Calculated properties

Calculations on B₂CrW₃ (#42) with r2SCAN yield a states at the Fermi level per eV per atom of its element (W 5d) of 0.60, a states at the Fermi level per eV per atom of its element (Cr 3d) of 1.53 and a states at the Fermi level per eV per atom of its element (B 2p) of 0.090.
Calculations on ErZnGa (P63/mmc) with r2SCAN yield a states at the Fermi level per eV per atom of its element (Er 5d) of 0.78, a states at the Fermi level per eV per atom of its element (Zn 3d) of 0.017, a states at the Fermi level per eV per atom of its element (Ga 4s) of 0.007 and a states at the Fermi level per eV per atom of its element (Ga 4p) of 0.23.
With r2SCAN, we obtain for La₃Mg (#139) a states at the Fermi level per eV per atom of its element (La 5d) of 1.27 and a states at the Fermi level per eV per atom of its element (La 4f) of 0.11.
With r2SCAN, we obtain for In₅ZnZr₆ (#65) a states at the Fermi level per eV per atom of its element (Zr 4d) of 1.03, a states at the Fermi level per eV per atom of its element (Zn 3d) of 0.016, a states at the Fermi level per eV per atom of its element (In 5s) of 0.017 and a states at the Fermi level per eV per atom of its element (In 5p) of 0.23.
With r2SCAN, we obtain for Ru₂ScTi (#225) a states at the Fermi level per eV per atom of its element (Sc 3d) of 0.33, a states at the Fermi level per eV per atom of its element (Ti 3d) of 0.56 and a states at the Fermi level per eV per atom of its element (Ru 4d) of 0.27.
With r2SCAN, we obtain for BaGa₇ (#12) a states at the Fermi level per eV per atom of its element (Ba 5d) of 0.26, a states at the Fermi level per eV per atom of its element (Ga 4s) of 0.071 and a states at the Fermi level per eV per atom of its element (Ga 4p) of 0.17.
With r2SCAN, we obtain for LaMgPt (#189) a states at the Fermi level per eV per atom of its element (La 5d) of 1.24, a states at the Fermi level per eV per atom of its element (La 4f) of 0.15 and a states at the Fermi level per eV per atom of its element (Pt 5d) of 0.17.
With r2SCAN, we obtain for Cu₄Hf₂ScSi₄ (#71) a states at the Fermi level per eV per atom of its element (Sc 3d) of 0.72, a states at the Fermi level per eV per atom of its element (Hf 5d) of 0.72, a states at the Fermi level per eV per atom of its element (Cu 3d) of 0.081 and a states at the Fermi level per eV per atom of its element (Si 3p) of 0.14.